Computed values

the reaction CH3CH2I* → CH2CH2I* + H* on Ir(111) precovered with 3.1 acac per nm², 1.61 nm² cell, acac: acetylacetonate
functional: rev-vdW-DF2
remark: this method missed its lab check on clean surfaces' barriers; the layer has a lower arrangement that the search missed; the barrier may be too high, as the path starts above the reactants' lowest state; the layer rearranges into a higher form than its reference, and a lower one may exist; the search may have missed a lower arrangement of the layer; it binds differently on the clean surface; the clean surface's cell may differ in width
transition-state energy relative to that on the clean surface, both referenced to the gas phase: 1.93 eV

reaction MoO2(acac)2* → MoO2(CH3C(O)CHC(CH2)O)(acac)* + H* on Mo(321) precovered with 16.2 B per nm², 1.67 nm² cell, acac: acetylacetonate
functional: optB88-vdW//rev-vdW-DF2
remark: the same calculation in rev-vdW-DF2 missed its lab check on clean surfaces' barriers; the clean surface was searched harder than the layer; it binds differently on the clean surface
transition-state energy relative to that on the clean surface, both referenced to the gas phase: 2.87 eV